Formula  Space group  Functional  Result
Ni3HfO5  Pmma  r2SCAN+U  magnetization M 0.00 Bohr magnetons per atom
Tb$_2$Zn$_3$Ge$_5$  Pm, No. 6  r2SCAN  density 7.12 g/cm3; ΔE vs. competing phases 81 meV/atom; electronic DOS g(E$_F$) 0.17 per eV per atom